First-principles data

Within PBEsol, the band of the antisymmetric C-H stretch of CH3 bonded to O (6 modes per cell) at the reacting site before the step O-Hf(OMe)3* + H2O → O-Hf(OH)(OMe)2* + MeOH (earlier: Hf(OMe)4 monomer binds at O-H and loses OMe as MeOH) on α-cristobalite SiO2(101) with 4.9 single silanols per nm² (1.6 nm² cell) (remark: not checked against measurements; rough, from few k-points) is found to have an I$_{IR}$ per cell (in-plane, x + y) of 97 km/mol.